{"compound": "KZn2(BO3)Cl2", "space_group": "R32, rhombohedral", "system": "aluminum incorporated on the zinc sublattice", "method": "r²SCAN with HSE06 band edges", "remark": "further charges may be stable", "zero-phonon line for hole capture in charge state 0 [eV]": 4.92, "relaxation energy E_rel (hole capture, initial charge 0) [eV]": 1.91, "mean energy of the phonons coupled to hole capture by a centre of charge 0 [meV]": 44, "Huang–Rhys factor (lower bound) for hole capture in the 0 charge state": 43.4, "classical nonradiative hole-trapping barrier (defect charge 0 before capture) [eV]": 1.18, "PL band maximum ħω_max for radiative capture of a VBM hole in charge state 0 [eV]": 3.01}
{"compound": "Rb5LiO2Te", "space_group": "P4/mmm, tetragonal", "system": "barium incorporated on the rubidium sublattice, Wyckoff position 4i (0, 0.5, 0.26)", "method": "HSE06 hybrid DFT", "ε(0/1+) − Ev [eV]": 1.85, "donor ionization energy (0/1+) [eV]": 0.10}
{"compound": "Mn5Si2.25Ge0.75", "space_group": "P63/mcm, hexagonal", "system": "chemically disordered alloy", "method": "r2SCAN meta-GGA", "mixing enthalpy ΔH_mix [meV per atom]": 4.7, "enthalpic interaction parameter [eV per shared site]": 0.066, "net spin magnetic moment per atom [μ_B/atom]": 1.78, "density [g/cm3]": 6.28, "unit-cell volume increase over the Vegard value [%]": -0.1}
{"compound": "(10-1) C6H12N2O6P2Zn2 surface", "space_group": "P21/c, monoclinic", "system": "H termination above half a layer of C, N and OH, from the bulk band edges", "method": "HSE06 hybrid DFT", "E_vac − E_CBM [eV]": 0.09}
{"compound": "(11-20) ζ′-Au5Sn surface", "system": "3 Au termination above Au2Sn and, on the other side, Au2Sn termination above 3 Au", "method": "r2SCAN meta-GGA", "mean surface excess energy per unit area [J m-2]": 0.63, "mean direction-averaged surface stress (tensile positive) [N/m]": 2.3}
{"compound": "ErBi2O4Cl", "space_group": "P4/mmm, tetragonal", "system": "magnesium incorporated on the erbium sublattice, in the growth environment that most promotes this defect", "method": "r²SCAN with HSE06 band edges", "defect formation energy at mid-gap [eV]": 1.20}
{"compound": "Sr2Bi2O5", "space_group": "P21/m, monoclinic", "system": "strontium on the bismuth site, atomic position 2e: 0.62, 0.25, 0.04", "method": "HSE06 hybrid DFT", "ε(1+/2+) − Ev [eV]": 0.51, "Ec − ε(1+/2+) [eV]": 2.71, "ε(1-/1+) − Ev [eV]": 1.16, "Ec − ε(1-/1+) [eV]": 2.05}
{"compound": "(010) Ca3Cr3(PO4)4 surface", "space_group": "P-1, triclinic", "system": "Cr2O termination above 2 O and, on the other side, O termination above O and Ca", "method": "r²SCAN+U", "mean surface excess energy per unit area [J m-2]": 0.86, "occupied surface-state level above the bulk VBM [eV]": 0.23, "offset of the empty surface band minimum below the bulk CBM [eV]": 0.40, "mean direction-averaged surface stress (tensile positive) [N/m]": -0.1}
{"compound": "(001) Ba3Bi2O7 surface", "space_group": "I4/mmm, tetragonal", "system": "O termination above Ba", "method": "r2SCAN meta-GGA", "vacuum work function [eV]": 2.41}
{"compound": "LaCuS2", "space_group": "P21/c, monoclinic", "method": "r²SCAN with HSE06 band edges", "p-type doping limit above the VBM [eV]": 0.03, "n-type pinning energy below the conduction band minimum [eV]": 1.08}
{"compound": "beta-Ga2O3", "space_group": "C2/m", "system": "Be on Ga's site next to Ge on Ga's site", "method": "r2SCAN meta-GGA", "ε(0/1+) − Ev [eV]": 0.05}
{"compound": "Ca2Bi2O5", "space_group": "P21/c, monoclinic", "system": "neutral oxygen monovacancy, Wyckoff position 4e at (0.31, 0.68, 0.94), O-rich limit", "method": "r2SCAN meta-GGA", "E_f (unrelaxed) [eV]": 4.03, "ΔM_tot [μ_B]": 0.0}